| crystal | symmetry | method | result |
|---|---|---|---|
| Sb2TeSe2 | Pnma | r²SCAN+rVV10 | ⟨V_Bader⟩(Sb) 24.7 Å3; ⟨V_Bader⟩(Te) 43.4 Å3; ⟨V_Bader⟩(Se) 32.2 Å3 |
| Na₂ZnSi₂O₆ | Fdd2, #43 | r²SCAN | absolute value of eQV_zz/h at the zinc nucleus 7.72 MHz; highest Zn NQR frequency 2.20 MHz; principal component of the electric field gradient at the silicon site -3.43 ×10²¹ V/m²; EFG asymmetry parameter η at the Si site 0.74 |